First-principles data

| Compound | Symmetry | System | Method | Remark | Result |
|---|---|---|---|---|---|
| V3Te2 | I4/mmm | - | DFT (r2SCAN) | - | electronic DOS in a window of about ±0.4 eV centered on the Fermi energy 0.668 states/eV per atom |
| ZrTi₄VN₆ | No. 1 | neutral vanadium-on-Ti antisite (site 2 of 4), 36-atom cell | mBEEF | - | electronic DOS in a window of about ±0.4 eV centered on the Fermi energy 0.408 states/eV per atom |
| PdTe2 | P-3m1 | Cl substituting for Te, 1 in 36 | DFT (r2SCAN) | - | electronic DOS in a window of about ±0.4 eV centered on the Fermi energy 0.468 states/eV per atom |
| SrIn₅ | No. 216 | neutral Sr vacancy (V_Sr), 24-atom cell | DFT (LDA) | doubtful | electronic DOS in a window of about ±0.4 eV centered on the Fermi energy 0.498 states/eV per atom |
| Mo₃ReS₄Se₄ | No. 44 | - | GFN1-xTB (tight binding) | doubtful: it relaxed to a cell whose proportions differ from the given one's by over 8% | electronic DOS in a window of about ±0.4 eV centered on the Fermi energy 0.254 states/eV per atom |
| Sc2TeSe | R3m | - | OFR2 | - | electronic DOS in a window of about ±0.4 eV centered on the Fermi energy 0.471 states/eV per atom |
| Li2CaGe | Fm-3m | Cd substituting for Li, 1 in 32 | DFT (PBEsol) | - | electronic DOS in a window of about ±0.4 eV centered on the Fermi energy 0.150 states/eV per atom |
| CaZr₂Zn₆ | No. 191 | neutral Zn vacancy (V_Zn), 27-atom cell | DFT (PBEsol) | - | electronic DOS in a window of about ±0.4 eV centered on the Fermi energy 0.680 states/eV per atom |
| PdAl₃ | No. 62 | - | r2SCAN-L | - | electronic DOS in a window of about ±0.4 eV centered on the Fermi energy 0.254 states/eV per atom |
| TiNbAl₂ | No. 119 | - | hybrid DFT (HSE06) | - | electronic DOS in a window of about ±0.4 eV centered on the Fermi energy 0.480 states/eV per atom |
| yuanjiangite (AuSn) | - | Cr atom occupying an Au lattice site (Cr_Au), 1 in 16 | DFT (r2SCAN) | doubtful | electronic DOS in a window of about ±0.4 eV centered on the Fermi energy 0.329 states/eV per atom; total magnetization of the cell 4.457 Bohr magnetons |
| Fe₃PtNi₄ | No. 166 | neutral Ni-on-Fe antisite (Ni_Fe), 32-atom cell | DFT (r2SCAN) | - | electronic DOS in a window of about ±0.4 eV centered on the Fermi energy 0.787 states/eV per atom; degree of spin polarisation around EF -66.65 %; total magnetization of the cell 46.93 Bohr magnetons; largest on-site spin moment 3.108 Bohr magnetons |
| Zr₂WMoS₈ | No. 25 | neutral interstitial F atom (Fᵢ), 24-atom cell | DFT (LDA) | doubtful: the cell, or its vacuum, may be too small for this result | electronic DOS in a window of about ±0.4 eV centered on the Fermi energy 0.555 states/eV per atom |
| MgSc₂In | No. 63 | Zn atom occupying an In lattice site (Zn_In), 1 in 12 | DFT (r2SCAN) | - | electronic DOS in a window of about ±0.4 eV centered on the Fermi energy 0.726 states/eV per atom |
| Ta₂NbNi₃Al₆ | No. 8 | neutral Nb-on-Al antisite (Nb_Al) (site 3 of 6), 36-atom cell | HISS | - | electronic DOS in a window of about ±0.4 eV centered on the Fermi energy 0.437 states/eV per atom |
| orthorhombic Cu₂GeSe₃ | - | Au atom occupying a Ge lattice site (Au_Ge), 1 in 5 | r2SCAN+SOC | - | electronic DOS in a window of about ±0.4 eV centered on the Fermi energy 0.318 states/eV per atom |
| Zr₃V₂C₅ | No. 166 | - | hybrid DFT (HSE06) | - | electronic DOS in a window of about ±0.4 eV centered on the Fermi energy 0.244 states/eV per atom |
| Nb₂MoRu₄Ag | No. 123 | Cu atom occupying an Ag lattice site (Cu_Ag), 1 in 4 | SG4 | - | electronic DOS in a window of about ±0.4 eV centered on the Fermi energy 0.740 states/eV per atom |
| Cu₃Zn | No. 12 | - | vdW-DF-C09 | - | electronic DOS in a window of about ±0.4 eV centered on the Fermi energy 0.264 states/eV per atom |
| Hf₅Ir₃ | No. 193 | Zr atom occupying a Hf lattice site (Zr_Hf) (8-fold site), 1 in 20 | r2SCAN+SOC | - | electronic DOS in a window of about ±0.4 eV centered on the Fermi energy 0.815 states/eV per atom |
| NbTe₅ | No. 63 | neutral Te vacancy (V_Te) (6-fold site), 36-atom cell | mBEEF | - | electronic DOS in a window of about ±0.4 eV centered on the Fermi energy 0.372 states/eV per atom |
| La2ScZn | P4mm | - | DFT (PBEsol) | - | electronic DOS in a window of about ±0.4 eV centered on the Fermi energy 1.188 states/eV per atom |
| MgSc3Ir2 | P4/mmm | Cd substituting for Mg, 1 in 4 | DFT (LDA) | - | electronic DOS in a window of about ±0.4 eV centered on the Fermi energy 0.624 states/eV per atom |
| Mo₃B₂ | No. 127 | Co atom occupying a Mo lattice site (Co_Mo) (12-fold site), 1 in 18 | DFT (PBEsol) | - | electronic DOS in a window of about ±0.4 eV centered on the Fermi energy 0.525 states/eV per atom |